First-principles data

| crystal | symmetry | system | functional | result |
|---|---|---|---|---|
| SrPbF4 | #166 | - | HSE06+BSE | binding energy of the first direct exciton 1.238 eV; E_opt (first bright exciton) 5.101 eV; RI at 589 nm (incl. excitons) 1.810 |
| GeSi7 | #25 | +1% strain applied along the [001] axis | M06-2X | calculated minimum direct band gap 3.251 eV |